Simulation summary

Within PBEsol, Hf_Sc in ScRhCu4 (F-43m, No. 216) (site fraction 1/4) is found to have a substitution energy E_sub of -0.04 eV. Cu_Zn (site 4 of 4) in Hg3Zn4Te7 (Cm, No. 8) (site fraction 1/12) was studied in r²SCAN+D4, where its substitution energy E_sub equals 1.12 eV. Within r²SCAN+SOC, Ge_Sn (8-fold site) in Sr2AgSn5 (I4mm, No. 107) (site fraction 1/20) (remark: doubtful: it includes the strain energy of another functional's geometry) is found to have a substitution energy E_sub of 0.07 eV. Zr_Ta (next to 12 Co, 3 Ta and 1 Ti) in TiTa2NbCo8 (Cm, No. 8) (site fraction 1/6) was studied in r²SCAN, where its substitution energy E_sub equals -0.18 eV. Te_Se (site 1 of 2) in Pd3AgSe6 (R3, No. 146) (site fraction 1/24) was studied in N12 (remark: doubtful: it includes the strain energy of another functional's geometry), where its substitution energy E_sub equals -0.08 eV. Ta_Al in Pt2CuAl (P4/mmm, No. 123) (site fraction 1/8) was studied in HSE06, where its substitution energy E_sub equals 1.00 eV. Ga_B (site 4 of 5) in In2B5N7 (Cm, No. 8) (site fraction 1/15) was studied in PBEsol, where its substitution energy E_sub equals 1.43 eV. Within LDA, Pt_Pd in ScPdAg (I4mm, No. 107) (site fraction 1/9) (remark: doubtful: it includes the strain energy of another functional's geometry) is found to have a substitution energy E_sub of -0.45 eV. Within PBEsol, Pt substituting for Cd in CdSiP2 (I-42d) (1 in 10) is found to have a substitution energy E_sub of 0.22 eV. Cd_Sn (site 2 of 2) in iron distannide (Fmmm, No. 69) (site fraction 1/24) was studied in MACE-MPA-0 (machine-learned potential), where its substitution energy E_sub equals 0.30 eV. Within r²SCAN+D3(BJ), Zn substituting for Ge in orthorhombic CuGeO3 (Pmma) (1 in 8) (remark: not the ground state) is found to have a substitution energy E_sub of 2.68 eV. Within r²SCAN, Sn_Ga in Hf2Cu2Ga (P4/mbm, No. 127) (site fraction 1/6) is found to have a substitution energy E_sub of -0.04 eV. Sb_Si in copper zinc silicon sulfide (Pmn21, No. 31) (site fraction 1/4) was studied in PBEsol, where its substitution energy E_sub equals 2.51 eV. Pb substituting for Ga in LaGaAl (P63/mmc) (1 in 8) was studied in PET-OMAD-S (machine-learned potential), where its substitution energy E_sub equals 0.33 eV. Se_O (site 2 of 2) in fergusonite lanthanum niobate (C2/c, No. 15) (site fraction 1/16) was studied in BEEF-vdW (remark: doubtful: it includes the strain energy of another functional's geometry), where its substitution energy E_sub equals 4.70 eV. Within r²SCAN+D3(BJ)-ATM+SOC, Be_Al (site 2 of 4) in Al7P2As5 (I-4m2, No. 119) (site fraction 1/14) (remark: doubtful: it includes the strain energy of another functional's geometry) is found to have a substitution energy E_sub of 1.69 eV.